Computed values

According to DFT-HSE06, K₃SbS₄ (potassium tetrathioantimonate) in I4̄3m has a theoretical bandgap energy of 3.4 eV.

At the DFT-r2SCAN level, RbCaHfF7 in Cmcm shows an average volume per atom of 16 Å³ per atom.

At the r2SCAN+U level, MnPa2O6 in P42/mnm shows an average volume per atom of 15 Å³ per atom.

According to DFT-r2SCAN, Li₃MgOsO₅ in C2/c has a magnetic moment of 0.0 μB per atom.

According to DFT-PBE, PrCr2B6 in Immm has a modulus of rigidity of 180 GPa and an elastic modulus of 429 GPa.

According to DFT-PBE, YTi₂Si₂ in I4/mmm has a theoretical bandgap energy of 0.0 eV.

According to DFT-r2SCAN, Mn₂Rh in Pnma has a magnetic moment of 0.0 μB per atom.

According to r2SCAN+D4, NH3S2O6 in P1 (no spin) has an E_f of -1.0 eV per atom.